Crystal  Space group  System  Functional  Result
magnesium cobalt germanide MgCo₄Ge₃  #146  -  r²SCAN  computed band gap Eg 0.0 eV
RbGaSe2  C2/m  -  r²SCAN  computed smallest direct band-gap energy Eg,dir 2.85 eV
gallium sulfide Ga₂S₃  #166  -  r2SCAN+rVV10  mh* along the heaviest direction 2.86 m₀; vertical energy spacing from the valence band edge to the next band below 0.59 eV; closest approach in energy of the next band to the lowest conduction band in the vicinity of the CBM 2.86 eV; minimum energy spacing between the highest and second-highest valence bands near the band edge 0.06 eV; avg. intralayer electron eff. mass 0.24 m₀
lithium scandium oxide LiSc₂O₃  #141  -  r²SCAN  crystal density 3.94 g/cm^3; formation energy with respect to competing phases 24 meV per atom; E_coh per atom 6.24 eV/atom; total DOS at the Fermi energy 0.19 per eV per atom
CsWO₆As  #70  -  PBE0  V/N 17 Å3/atom
Ti₂RbO₂F₅  #25  -  r²SCAN  computed Kane parameter Ep for the transition across the lowest direct bandgap 0.00 eV
hafnium molybdenum silicide HfMoSi  #216  wavelength: 633, thickness: 10  PBE  C* value in CIELAB colour space 25; flat-surface solar absorptance 31 %; visible light transmittance of a 10 nm thick film 31 %; hyperbolic window width ΔE 0.00 eV
cadmium indium gallium selenide CdInGaSe₄  #82  -  r²SCAN  crystal density 5.29 g/cm^3; E_coh per atom 3.09 eV/atom